Computed values

formula & space group & method & mean atomic volume [Å³ per atom] \\
\hline
YC6 & No. 166 & r2SCAN meta-GGA & 10 \\